Computed values

* cubic Zn2CuRu (Fm-3m), (110) face, 6.2 Å thick film: DFT-PBEsol theoretical VBM–CBM gap 0.00 eV
* tetragonal Pb4Sb2O (I4mm): LAK electronic DOS in a window of about ±0.4 eV centered on the Fermi energy 0.167 states/eV per atom
* tetragonal MnCuYGe2 (I-4m2): DFT-r2SCAN electronic DOS in a window of about ±0.4 eV centered on the Fermi energy 0.376 states/eV per atom, spin polarization ratio near the Fermi energy -33.77 %, highest spin moment of any atom 3.647 μ_B
* Ba4AgIn (P4/mmm), (101) surface, 15.9 Å film: r2SCAN+SOC theoretical VBM–CBM gap 0.00 eV
* tetragonal AuFrI2Cl (I4/mmm), (100) face, 4.1 Å thick film: DFT-PBEsol theoretical VBM–CBM gap 0.60 eV
* orthorhombic BiWSc2O8 (Cmmm), V_Sc×, 24-atom cell, chemical potentials of the pure elements: DFT-r2SCAN formation energy E_f 13.25 eV
* trigonal InSiO3 (P-31m): r2SCAN+D4 ΔEf -2.41 eV atom⁻¹
* monoclinic Sc5SbP3Se (Cm): MS0 electronic DOS in a window of about ±0.4 eV centered on the Fermi energy 0.217 states/eV per atom
* Ta3Cr (P4/mmm): HISS+SOC theoretical VBM–CBM gap 0.00 eV
* alpha-Bi8K2Se13: r2SCAN+D3(BJ) theoretical largest eigenvalue gap in the neighborhood of the Fermi level 1.106 eV, theoretical energy gap between occupied and unoccupied states 1.106 eV [experiment: Bi8K2Se13 (β, P21/m): optical gap 0.59 eV (infrared absorption)]
* Ti2Rh3 (I4/mmm): HSE12 electronic DOS in a window of about ±0.2 eV centered on the Fermi energy 0.530 states/eV per atom
* tetragonal CrMo4 (I4/m), (110) face, 14.6 Å thick film: DFT (LDA) (remark: doubtful: it includes the strain energy of another functional's geometry) specific surface energy 3.54 J m-2
* cubic IrRuTaMg (F-43m), Al_Mg, on 1 of 8 sublattice sites: DFT-r2SCAN (remark: doubtful) energy of substitution -0.75 eV
* tetragonal SnIn2ZnSb4 (I-42m), (100) face, 16.0 Å thick film: MS0 electron affinity 4.58 eV
* orthorhombic Al2Ta (Pnma): DFT (LDA) electronic DOS in a window of about ±0.4 eV centered on the Fermi energy 0.405 states/eV per atom
* CuTiZr2, (110)-cut slab, approximately 11 Å thick: r2SCAN-L WF 3.82 eV
* orthorhombic CuNiLaCa (Amm2), (010) face, 5.9 Å thick film: MS0 electronic DOS in a window of about ±0.2 eV centered on the Fermi energy 0.842 states/eV per atom
* triclinic Au11PtSr (P-1), Ni_Au (next to 11 Au, 1 Pt and 1 Sr), on 1 of 22 sublattice sites: DFT-HSE06 energy of substitution 0.89 eV
* YNiIn (P31m), Sc substituting for Y, 1 in 9: DFT-HSE06 electronic DOS in a window of about ±0.4 eV centered on the Fermi energy 0.522 states/eV per atom
* Mg2MnCoNi4N2 (I4/mmm): DFT-PBEsol (remark: not the ground state) average volume per atom 10.8 Å³/atom
* HfPt7 (I4/mmm), (100) surface, 9.9 Å film: vdW-DF3-opt2 electronic DOS in a window of about ±0.2 eV centered on the Fermi energy 0.895 states/eV per atom
* orthorhombic Cu2SiS3 (Cmc21), Ga_Cu, on 1 of 12 sublattice sites: r2SCAN+rVV10 energy of substitution 1.79 eV
* monoclinic As2Te2S (C2/m): r2SCAN+D4 (remark: doubtful: it includes the strain energy of another functional's geometry) ΔEf 0.00 eV atom⁻¹
* NbPt12Zn3 (P4/mmm), neutral N interstitial, 32-atom cell, from the pure elements: r2SCAN-L (remark: doubtful: it includes the strain energy of another functional's geometry) formation energy E_f 2.63 eV
* rhombohedral Sr2BaSi3O9 (R3m): SevenNet-l3i5+D3(BJ) (machine-learned potential) Voigt–Reuss–Hill shear modulus 87.74 GPa, VRH-averaged elastic modulus E 216.0 GPa, maximum zone-centre phonon frequency ω_max of the modelled cell 844.8 cm^-1, formation energy referenced to the R-3m phases of BaSiO3 and SrSiO3 13.26 meV per atom, Poisson's ratio νH in the Hill approximation 0.231, aggregate compressional wave velocity VP 6.815 km/s
* tetragonal CuYbAs2 (P4/nmm), (100) face, 3.9 Å thick film: DFT-r2SCAN (remark: doubtful) specific surface energy 0.84 J m-2
* Ga2SeS, I_Se in a sheet, on 1 of 8 sublattice sites: r2SCAN+D4 (remark: doubtful) electron affinity 4.06 eV
* trigonal CoRh (P-3m1), (10-10) face, 11.3 Å thick film: DFT-r2SCAN electronic DOS in a window of about ±0.2 eV centered on the Fermi energy 1.173 states/eV per atom, spin polarization ratio near the Fermi energy -28.16 %, highest spin moment of any atom 2.129 μ_B
* AuBa2P, (110)-cut slab, approximately 8 Å thick, indexed in the unit cell of the ordered structure: DFT-HSE06 electron affinity 2.40 eV
* YCu3P2 (P-3m1), Zn substituting for Cu (7-fold site), 3.7% Zn: DFT-HSE06 electronic DOS in a window of about ±0.4 eV centered on the Fermi energy 0.095 states/eV per atom
* tetragonal Ta2ZrHfSi2 (I4mm), (100) face, 7.6 Å thick film: DFT-r2SCAN WF 4.14 eV
* tetragonal Al2MnTi (P4/mmm), Fe_Mn, on 1 of 8 sublattice sites: DFT-PBEsol energy of substitution -0.06 eV